Task: estimate the r²SCAN with spin–orbit coupling result for Na4HgAs2 (space group R-3m).
Answer: SOC-induced valence-band spin splitting 0.00 meV, α (VB spin splitting) 0.00 eV Å, spin splitting ΔCB 0.00 meV and linear spin-splitting coefficient of the conduction band 0.00 eV Å

Task: estimate the r²SCAN+U+rVV10 result for the lithium thallium manganese bromide LiTlMnBr4 (space group I-4, No. 82).
Answer: effective mass of holes in the a–b plane 1.8 m₀ and c-axis hole effective mass 1.8 m₀

Q: What does r²SCAN+rVV10 give for intermetallic Sr8PtGa2 (space group C2/m, No. 12)?
A: The magnetisation μ0M is 0.022 T and the spin polarisation P(EF) is 16 %.

Q: What does r2SCAN meta-GGA give for intermetallic Mg3Au4Ga2 (space group C2/m, No. 12)?
A: The interband imaginary permittivity ε″ at 0.5 eV is 104, the interband imaginary permittivity ε″ at 0.75 eV is 55, the interband imaginary permittivity ε″ at 1 eV is 38, the interband imaginary permittivity ε″ at 1.25 eV is 28, the interband imaginary permittivity ε″ at 1.5 eV is 19 and the interband imaginary permittivity ε″ at 2 eV is 12.

Task: estimate the r2SCAN meta-GGA result for Nb10Sn7 (space group P-31m).
Answer: average QTAIM atomic volume of Nb 17.3 Å^3 and average QTAIM atomic volume of Sn 23.0 Å^3

Q: What does r²SCAN+rVV10 give for AgTeO4 (space group P2/m, No. 10)?
A: The effective mass of holes at an angle of 2° to [101] is 6.7 m₀, the effective hole mass parallel to b is 6.8 m₀ and the effective mass of holes at an angle of 2° to [10−1] is 37 m₀.

Task: estimate the r2SCAN meta-GGA result for LiCaGa4 (space group P-6m2).
Answer: volume 19.0 Å^3/atom

Task: estimate the r2SCAN meta-GGA result for intermetallic Ca3Mg2Zn7 (space group R-3m, No. 166).
Answer: reflectance at 450 nm 65 %, reflectance at 550 nm 73 %, reflectance at 633 nm 73 % and reflectance at 650 nm 75 %

Q: What does r2SCAN meta-GGA give for intermetallic CaPd4AuSn2 (space group R-3m, No. 166)?
A: The electronic density of states at the Fermi level N(EF) is 0.35 per eV per atom.

Q: What does r2SCAN meta-GGA give for the 119Sn Mössbauer spectrum of lanthanum tin silicide La5SnSi2 (space group I4/mcm, No. 140)?
A: The tin isomer shift referenced to SnO2 or CaSnO3 is 1.82 mm/s, the quadrupolar splitting for Sn is -0.22 mm/s, the EFG Vzz (Sn) is 2.60 ×10²¹ V/m² and the Sn quadrupolar asymmetry parameter ηQ is 0.00.

Task: estimate the r²SCAN+rVV10 result for the potassium holmium protactinium selenide K2Ho2PaSe6 (space group C2/m, No. 12).
Answer: Pa spin moment magnitude (with SOC, without 4f moments) 0.94 Bohr magnetons and net spin magnetisation M_spin of the non-4f electrons with SOC 0.95 μB per formula unit

Task: estimate the r2SCAN meta-GGA result for intermetallic InGa5Sn (space group P4/mmm, No. 123).
Answer: hyperbolic bandwidth 0.00 eV and mean ε2 over 800–2500 nm (interband only, no Drude term) 89

Q: What does r²SCAN+U give for the thallium cobalt gallium fluoride TlCoGaF6 (space group C2, No. 5)?
A: The shortest Ga–F bond length is 1.90 Å, the shortest Co–F bond length is 2.04 Å and the shortest Tl–F bond length is 2.78 Å.

Q: What does r2SCAN meta-GGA give for intermetallic TaMnRu2 (space group Fm-3m, No. 225)?
A: The ħω_p (intraband, unscreened) is 3.93 eV, the lowest bulk plasmon energy is 10.57 eV, the solar absorptance of an opaque sample is 43 %, the visible light transmittance of a 10 nm film is 14 % and the mean ε2 over 800–2500 nm (interband only, no Drude term) is 28.

Q: What does r2SCAN meta-GGA give for Hf4GePN2 (space group P-6m2, No. 187)?
A: The reflectance at 450 nm is 50 %, the reflectance at 550 nm is 56 %, the reflectance at 633 nm is 56 % and the reflectance at 650 nm is 57 %.

Task: estimate the r2SCAN meta-GGA result for intermetallic V6W5Cr (space group Immm, No. 71).
Answer: average QTAIM charge of V 0.70 e, average QTAIM charge of W -0.84 e and average QTAIM charge of Cr -0.02 e

Task: estimate the r²SCAN+rVV10 result for C14H10ClN3S2 (space group P21).
Answer: calculated VBM–CBM gap 3.06 eV

Task: estimate the r²SCAN+U result for BaV2MoO8 (space group C2/m).
Answer: convex hull distance ΔE_hull 25 meV per atom and density 3.98 g/cm3

Q: What does r²SCAN+rVV10 give for the lanthanum bismuth selenide LaBiSe3 (space group P2_1/m, No. 11)?
A: The bulk modulus K is 56 GPa.

Task: estimate the r2SCAN meta-GGA result for the strontium palladium platinum oxide Sr2PdPtO6 (space group R-3, No. 148).
Answer: shear elastic modulus 57.7 GPa, Young's modulus of elasticity 155 GPa, Poisson ratio (ν) 0.34, density 7.65 g/cm3, bulk modulus 161 GPa and Ranganathan–Ostoja-Starzewski anisotropy index 0.15

Task: estimate the r2SCAN meta-GGA result for PrSO5H (space group P2_1/c, No. 14).
Answer: energy offset between the first and second valence bands 0.00 eV

Q: What does r²SCAN+rVV10 give for the cerium iron bromide Ce7FeBr12 (space group R-3, No. 148)?
A: The convex hull distance ΔE_hull is 16 meV per atom, the energy of cohesion is 4.42 eV/atom and the density is 4.91 g/cm3.

Task: estimate the HSE06 hybrid DFT result for Ac2H2TeS (space group P-3m1, No. 164).
Answer: calculated VBM–CBM gap 2.80 eV

Q: What does r2SCAN meta-GGA give for AuCa2Ge2Si (space group Fmmm, No. 69)?
A: The interband imaginary permittivity ε″ at 3 eV is 13 and the interband imaginary permittivity ε″ at 5 eV is 6.6.

Q: What does r²SCAN+rVV10 give for the barium gallium oxide Ba3GaO (space group Pnma, No. 62)?
A: The magnitude of the O quadrupole coupling constant is 0.189 MHz and the highest O NQR frequency is 0.054 MHz.

Task: estimate the r2SCAN meta-GGA result for intermetallic CaCuAu4Ga2 (space group R-3m, No. 166).
Answer: ΔHf -0.35 eV/atom

Q: What does r²SCAN+rVV10 give for Ba4N2ICl (space group R-3m, No. 166)?
A: The convex hull distance ΔE_hull is 2 meV per atom, the energy of cohesion is 4.14 eV/atom, the density is 5.25 g/cm3 and the heat of formation with spin-orbit effects included is -1.483 eV/atom.

Task: estimate the HSE06 hybrid DFT result for the radium bismuth americium oxide Ra2BiAmO6 (space group C2/m, No. 12).
Answer: calculated VBM–CBM gap 1.38 eV

Q: What does r2SCAN meta-GGA give for Ca3Rh2(SeO3)6 (space group R-3c)?
A: The average electron effective mass is 4.20 m₀.

Q: What does r2SCAN meta-GGA give for EuNaP2O7 (space group P2_1/c, No. 14)?
A: The 11 component of the elastic stiffness tensor in Voigt notation is 172 GPa, the 12 component of the elastic stiffness tensor in Voigt notation is 42.4 GPa, the 13 component of the elastic stiffness tensor in Voigt notation is 53.4 GPa, the 22 component of the elastic stiffness tensor in Voigt notation is 113 GPa, the 23 component of the elastic stiffness tensor in Voigt notation is 42.2 GPa and the 33 component of the elastic stiffness tensor in Voigt notation is 162 GPa.

Q: What does r2SCAN meta-GGA give for the scandium zinc arsenide Sc6ZnAs2 (space group P-62m, No. 189)?
A: The per-atom electron population of the occupied As(4p) states is 4.1 and the band center ε_4p − EF of occupied As states is -3.66 eV.

Task: estimate the r²SCAN+rVV10 shifted to the HSE06 gap result for the sodium copper protactinium chloride NaCu2PaCl8 (space group P-1, No. 2).
Answer: n∞ 1.94, electronic part of the relative permittivity (εel) 3.78, long-wavelength birefringence 0.358, birefringence at 589 nm 1.163, direct-transition absorption onset at α = 1 × 10⁴ cm⁻¹ 1.94 eV and calculated optical absorption onset relative to Eg 0.01 eV